Computed values

At the QSGW level, Li2 O3 Si1 (space group Cmc21) (r2SCAN-optimized structure) shows a calculated band-gap energy of 10.65 eV.

As measured, NaI (Fm-3m) has a refractive index of 1.775 (undoped). At the HSE level, NaI (space group Fm-3m) (on the r2SCAN+rVV10 structure) (remark: on the structure from r²SCAN+rVV10, of the electrons alone, at long wavelengths) shows a refraction index of 1.79 and a birefringence Δn of 0.000.

According to r2SCAN+rVV10, Cd2 O12 S3 Tl2 (space group P213) has a formation energy of -1.52 eV atom⁻¹.

According to r2SCANh, LiCa3OsO6 (space group R-3c) has a formation energy of -2.52 eV atom⁻¹.